crystal  space group  system  method  result
lithium niobite (LiNbO₂)  -  +1% biaxial strain in the (0001) plane, other dimensions held  WC  energy relative to the unstrained cell 3.334 meV/atom; mean in-plane stress, positive in tension 5.388 GPa
magnesium metagermanate (MgGeO₃)  C2/c  -  DFT (PBE)  mean distance from the Ge site to its 4 nearest neighbours 1.777 Å
CdMnTe2  Pmmm  -  HSE03  largest spin moment on one atom 4.444 μB
Sn₂TiS₆  P3̄m1  -1.6% biaxial strain in the (0001) plane  PBE+D3(BJ)  hole mass (harmonic mean over directions) 0.240 m_e; energy relative to the unstrained cell 5.814 meV/atom; mean in-plane stress, positive in tension -2.712 GPa
In2AlAsSb2  P3m1  +1% biaxial strain in the (0001) plane  DFT-LDA  volume 30 Å³ per atom
ZnCdO₂  Pmn2₁  -  DFT (PBE)  volume 14 Å³ per atom
FeCoNi2B4  Pmm2  Pmm2 order with 60% unlike pairs  DFT (PBE)  volume 8 Å³ per atom
Sn₅CuNi₄  P4/m  -  SevenNet-0 (machine-learned potential)  volume 17 Å³ per atom
GaS  P63mc  +3.38% shear strain between [1-100] and [11-20]  SevenNet-0+D3(BJ) (machine-learned potential)  energy relative to the unstrained cell 1.793 meV/atom; shear stress 0.793 GPa
1T-hafnium diselenide  P3̄m1  -3% biaxial strain in the (0001) plane  PBE+D3(BJ)  strain normal to the (0001) plane 1.137 %
Ta₂Ni₂MgO₈  C2/c  -  PBE+U  lattice constant a 19.21 Å; lattice constant b 5.945 Å; lattice constant c 5.131 Å; β of the conventional cell 90.60 °
Nb₄Co₃O₁₂F₂  R3̄m  -  DFT (r2SCAN)  net moment 0.1 μB per atom
Co₃Ru₃Nb₂  P4̄m2  +1% uniaxial strain along [100]  DFT (PBEsol)  lattice constant c 7.384 Å; density 10.64 g/cm³; mean distance to the nearest neighbour 2.606 Å; shortest distance from Nb to its first shell of neighbours 2.589 Å; longest distance from Nb to its first shell of neighbours 2.676 Å; mean transverse strain -0.372 %
BAl5N6  R3  -  SevenNet-l3i5 (machine-learned potential)  energy of formation -1.3 eV per atom
tungsten diphosphide (WP₂)  C2/m  -1.2% uniaxial strain along [001]  DFT-LDA  density of states within about 0.2 eV of the Fermi level 0.276 states/eV per atom; energy relative to the unstrained cell 2.198 meV/atom; uniaxial stress, positive in tension -3.748 GPa
zirconium nitride (ZrN)  P6₃/mmc  -1.5% biaxial strain in the (11-20) plane, other dimensions held  DFT (PBEsol)  lowest optical phonon at the zone centre (negative if imaginary) 193.1 cm⁻¹